First-principles data

The reaction Si-H* + Ge2H6 → Si-GeH3* + GeH4 on 2×1-reconstructed Si(100) with both atoms of each dimer terminated by one H apiece (1.18 nm² cell, gas at 10 Pa) was studied in transition-state theory on optB88-vdW//r2SCAN+rVV10 (remark: r2SCAN+rVV10 missed its lab check on sticking probabilities; with estimated vibrations), where its log10 of the forward rate constant from the adsorbed state (s⁻¹) at 250 °C equals -8.2.
The B–Cu complex (B$_\text{Si}$–Cu$_\text{i}$) in alpha-quartz silica (charge -1, spin 1/2, about C2 symmetry) was studied in DFT-HSE06 (remark: this charge is never the stable one), where its net spin magnetization summed over all B sites equals 0.00 electrons, its net spin magnetization summed over all Cu sites equals 0.33 electrons, its net spin magnetization summed over all O sites equals 0.43 electrons and its net spin magnetization summed over all Si sites equals 0.23 electrons.